rev-vdW-DF2 gives tetragonal ordered Sn0.5Ge0.5Se [P4/nmm] an average volume per atom of 26 A^3/atom.

PET-OMat-S (machine-learned potential) predicts that tetragonal Fe-Pt-Ni compound Fe4PtNi3 [P4/mmm] has an average volume per atom of 12 A^3/atom.

CHGNet 0.3.0 (machine-learned potential) predicts that trigonal Pt-Ni-Al compound PtNiAl3 [P3m1] (at 8 GPa) has an average volume per atom of 14 A^3/atom.

Stillinger-Weber (force field) predicts that monoclinic ordered Cd0.5Zn0.5S [Pm] (+1.5% biaxial strain in the (001) plane) has an average volume per atom of 23 A^3/atom.

SevenNet-0 (machine-learned potential) predicts that rhombohedral CoNi4Si10 (cobalt nickel silicide) [R-3m] has an average volume per atom of 13 A^3/atom.

PBE+U predicts that Li5MnCo4O10 [C2/m] has an average volume per atom of 8 A^3/atom.

PBE gives tetragonal ZnGeSi2N4 [I-4] (at 1.5 GPa) an average volume per atom of 11 A^3/atom.

LDA predicts that tetragonal Sr3MgFe2O6 (strontium magnesium iron oxide) [P4/mmm] has an average volume per atom of 12 A^3/atom.

PW91 gives Cs5RbBr6 [P2/m] (-0.8% uniaxial strain along [100]) an average volume per atom of 40 A^3/atom.

SevenNet-0 (machine-learned potential) predicts that NaTlSb2Se4 [C2/m] (+1% uniaxial strain along [001]) has an average volume per atom of 28 A^3/atom.

r²SCAN+rVV10 predicts that Ca2InTaO6 [P4/mmm] has an average volume per atom of 13 A^3/atom.

PBEsol predicts that cubic perovskite SrTaO3 [Pm-3m] has an average volume per atom of 13 A^3/atom.

PBE gives rhombohedral SrEuSeTe [R3m] (-4.5% uniaxial strain along [0001]) an average volume per atom of 32 A^3/atom.

PBE predicts that ZrV2N3 [P-3m1] has an average volume per atom of 10 A^3/atom.

PBEsol predicts that SrCaAsCl [Pmmm] has an average volume per atom of 28 A^3/atom.

PBEsol predicts that tetragonal MnFeP (manganese iron phosphide) [P4/nmm] has an average volume per atom of 11 A^3/atom.